r2SCAN predicts that Ge2SSc6Se3 (C2/m, No. 12) has a second-order elastic constant C44 of 79.4 GPa, a second-order elastic constant C55 of 51.5 GPa, a second-order elastic constant C66 of 47.5 GPa, a second-order elastic constant C15 of 14.8 GPa, a second-order elastic constant C25 of -7.6 GPa and a second-order elastic constant C35 of -6.8 GPa.